First-principles data

r2SCAN gives ZnAgLa2 (space group Fm-3m) an imaginary part of the interband dielectric function at 3 eV of 6.9 and an imaginary part of the interband dielectric function at 5 eV of 7.8.
r2SCAN predicts that Pt2Rh3Fe2 (space group Cmmm) has an imaginary part of the interband dielectric function at 0.5 eV of 173, an imaginary part of the interband dielectric function at 0.75 eV of 105, an imaginary part of the interband dielectric function at 1 eV of 75, an imaginary part of the interband dielectric function at 1.25 eV of 51, an imaginary part of the interband dielectric function at 1.5 eV of 41 and an imaginary part of the interband dielectric function at 2 eV of 30.
r2SCAN gives GaNb4C2N (space group P-6m2) an imaginary part of the interband dielectric function at 3 eV of 17 and an imaginary part of the interband dielectric function at 5 eV of 10.
r2SCAN predicts that LaYRh4Sn2 (space group P-6m2) has an imaginary part of the interband dielectric function at 0.5 eV of 79, an imaginary part of the interband dielectric function at 0.75 eV of 45, an imaginary part of the interband dielectric function at 1 eV of 25, an imaginary part of the interband dielectric function at 1.25 eV of 26, an imaginary part of the interband dielectric function at 1.5 eV of 25 and an imaginary part of the interband dielectric function at 2 eV of 16.
r2SCAN predicts that Sc4Sb2AsS (space group P2/m) has an imaginary part of the interband dielectric function at 0.5 eV of 4.7, an imaginary part of the interband dielectric function at 0.75 eV of 7.7, an imaginary part of the interband dielectric function at 1 eV of 9.4, an imaginary part of the interband dielectric function at 1.25 eV of 11, an imaginary part of the interband dielectric function at 1.5 eV of 12 and an imaginary part of the interband dielectric function at 2 eV of 11.
r²SCAN+rVV10 predicts that BaAgAs (space group P-6m2) has an imaginary part of the interband dielectric function at 3 eV of 8.1 and an imaginary part of the interband dielectric function at 5 eV of 6.5.
r2SCAN gives Ga4NiCa (space group Cmcm) an imaginary part of the interband dielectric function at 0.5 eV of 84, an imaginary part of the interband dielectric function at 0.75 eV of 56, an imaginary part of the interband dielectric function at 1 eV of 39, an imaginary part of the interband dielectric function at 1.25 eV of 36, an imaginary part of the interband dielectric function at 1.5 eV of 31 and an imaginary part of the interband dielectric function at 2 eV of 25.
r2SCAN gives LaMgPd2Ge2 (space group P-3m1) an imaginary part of the interband dielectric function at 3 eV of 8.6 and an imaginary part of the interband dielectric function at 5 eV of 7.6.
r2SCAN predicts that BiZn2Au10 (space group Fmmm) has an imaginary part of the interband dielectric function at 0.5 eV of 96, an imaginary part of the interband dielectric function at 0.75 eV of 79, an imaginary part of the interband dielectric function at 1 eV of 46, an imaginary part of the interband dielectric function at 1.25 eV of 30, an imaginary part of the interband dielectric function at 1.5 eV of 21 and an imaginary part of the interband dielectric function at 2 eV of 15.
r2SCAN gives Pd2CuAu (space group P4/mmm) an imaginary part of the interband dielectric function at 3 eV of 10 and an imaginary part of the interband dielectric function at 5 eV of 5.4.
r2SCAN gives ScZr2InB (space group P4/mmm) an imaginary part of the interband dielectric function at 0.5 eV of 1.3, an imaginary part of the interband dielectric function at 0.75 eV of 3.4, an imaginary part of the interband dielectric function at 1 eV of 9.8, an imaginary part of the interband dielectric function at 1.25 eV of 15, an imaginary part of the interband dielectric function at 1.5 eV of 18 and an imaginary part of the interband dielectric function at 2 eV of 20.
r2SCAN gives InAu2Ba3 (space group P4/mmm) an imaginary part of the interband dielectric function at 0.5 eV of 64, an imaginary part of the interband dielectric function at 0.75 eV of 38, an imaginary part of the interband dielectric function at 1 eV of 21, an imaginary part of the interband dielectric function at 1.25 eV of 16, an imaginary part of the interband dielectric function at 1.5 eV of 13 and an imaginary part of the interband dielectric function at 2 eV of 8.3.
r2SCAN gives PtNiScY (space group F-43m) an imaginary part of the interband dielectric function at 3 eV of 8.3 and an imaginary part of the interband dielectric function at 5 eV of 8.9.
r2SCAN gives GaIr2La2 (space group Immm) an imaginary part of the interband dielectric function at 3 eV of 17 and an imaginary part of the interband dielectric function at 5 eV of 8.7.
r2SCAN gives RhWV4 (space group C2/m) an imaginary part of the interband dielectric function at 0.5 eV of 89, an imaginary part of the interband dielectric function at 0.75 eV of 59, an imaginary part of the interband dielectric function at 1 eV of 56, an imaginary part of the interband dielectric function at 1.25 eV of 49, an imaginary part of the interband dielectric function at 1.5 eV of 44 and an imaginary part of the interband dielectric function at 2 eV of 33.
r2SCAN predicts that Ni8Pd (space group I4/mmm) has an imaginary part of the interband dielectric function at 0.5 eV of 48, an imaginary part of the interband dielectric function at 0.75 eV of 32, an imaginary part of the interband dielectric function at 1 eV of 31, an imaginary part of the interband dielectric function at 1.25 eV of 36, an imaginary part of the interband dielectric function at 1.5 eV of 30 and an imaginary part of the interband dielectric function at 2 eV of 21.
r2SCAN gives V2MoAu (space group P4/nmm) an imaginary part of the interband dielectric function at 0.5 eV of 80, an imaginary part of the interband dielectric function at 0.75 eV of 67, an imaginary part of the interband dielectric function at 1 eV of 60, an imaginary part of the interband dielectric function at 1.25 eV of 55, an imaginary part of the interband dielectric function at 1.5 eV of 47 and an imaginary part of the interband dielectric function at 2 eV of 35.
r2SCAN predicts that ZnPtMg (space group P-62m) has an imaginary part of the interband dielectric function at 0.5 eV of 77, an imaginary part of the interband dielectric function at 0.75 eV of 47, an imaginary part of the interband dielectric function at 1 eV of 37, an imaginary part of the interband dielectric function at 1.25 eV of 34, an imaginary part of the interband dielectric function at 1.5 eV of 24 and an imaginary part of the interband dielectric function at 2 eV of 13.
r2SCAN predicts that AuAg3 (space group I4/mmm) has an imaginary part of the interband dielectric function at 3 eV of 2.5 and an imaginary part of the interband dielectric function at 5 eV of 4.3.
r2SCAN predicts that MgAg6Sb (space group P4/mmm) has an imaginary part of the interband dielectric function at 3 eV of 8.0 and an imaginary part of the interband dielectric function at 5 eV of 4.3.
r2SCAN gives Zr3Rh5 (space group Cmmm) an imaginary part of the interband dielectric function at 0.5 eV of 65, an imaginary part of the interband dielectric function at 0.75 eV of 44, an imaginary part of the interband dielectric function at 1 eV of 40, an imaginary part of the interband dielectric function at 1.25 eV of 33, an imaginary part of the interband dielectric function at 1.5 eV of 29 and an imaginary part of the interband dielectric function at 2 eV of 23.
r2SCAN gives Rh6WSb (space group P4/mmm) an imaginary part of the interband dielectric function at 3 eV of 25 and an imaginary part of the interband dielectric function at 5 eV of 8.0.
r2SCAN predicts that C15 Pt2Ca (space group Fd-3m) has an imaginary part of the interband dielectric function at 0.5 eV of 61, an imaginary part of the interband dielectric function at 0.75 eV of 31, an imaginary part of the interband dielectric function at 1 eV of 24, an imaginary part of the interband dielectric function at 1.25 eV of 32, an imaginary part of the interband dielectric function at 1.5 eV of 29 and an imaginary part of the interband dielectric function at 2 eV of 16.
r2SCAN predicts that Al2FeMgLa (space group P4/mmm) has an imaginary part of the interband dielectric function at 3 eV of 15 and an imaginary part of the interband dielectric function at 5 eV of 9.2.